Simulation summary

* Na4SSe (space group No. 123), (101) surface plane, t_film = 15.3 Å: LAK calculated smallest valence-to-conduction band gap at the same k-point 2.865 eV
* antifluorite lithium sulfide: rSCAN calculated smallest valence-to-conduction band gap at the same k-point 4.856 eV